Calculated properties

rev-vdW-DF2 gives the band of the Hf-N stretch of N bonded to two C and Hf (mixed with the rock of CH3 bonded to N; one mode per cell) at the reacting site before the step O-Hf(C5H5)(NMe2)2* → O-HfH(C5H5)(NMe2)* + MeN=CH2 (earlier: HfCp(NMe2)3 binds at O-H and loses NMe2 as HNMe2) on (101) surface of α-cristobalite SiO2 with 4.9 Q³ silanols/nm² (1.6 nm² surface cell) an average bond length for the stretching mode of 2.021 Å. r2SCAN+rVV10 predicts that the band of the antisymmetric As-H stretch of AsH2 bonded to Ge (one mode per cell) at the reacting site after the step AsH3(g) → AsH2* + H* (at the two atoms of one dimer (bare Ge and bare Ge)) on Si(001)-(2×1):H surface (termination intact outside the sites involved) (2.4 nm² surface cell) (remark: the product may have lower forms) has an average bond length for the stretching mode of 1.523 Å and a Cartesian spring constant between the bonded atoms along the internuclear axis of 16.7 eV/Å².